DFT results

Sr6Bi2AsN (P21/c) was studied in r2SCAN+rVV10, where its EFG V_zz (Bi) equals 11.1 ×10²¹ V/m², its bismuth electric field gradient (EFG) asymmetry parameter equals 0.91, its modulus of the bismuth nuclear quadrupole coupling e²Qq/h equals 114 MHz, its highest ν_NQR(Bi) equals 17.6 MHz, its EFG V_zz (As) equals 1.82 ×10²¹ V/m² and its arsenic electric field gradient (EFG) asymmetry parameter equals 0.91.
Within r2SCAN, Ca3Au2Pb (P4/mmm) is found to have a nearest-neighbour Ca–Au distance of 3.12 Å and a nearest-neighbour Ca–Pb distance of 3.38 Å.
Within r2SCAN, the 119Sn Mössbauer spectrum of Ca2NiSn8 (P4/mmm) is found to have an average Mössbauer isomer shift (IS) referenced to CaSnO3 or SnO2 of 2.50 mm/s.
Within r2SCAN+rVV10, RbGdMgTe3 (Cmcm) is found to have a nearest-neighbour Mg–Te distance of 2.75 Å, a nearest-neighbour Gd–Te distance of 3.13 Å and a nearest-neighbour Rb–Te distance of 3.66 Å.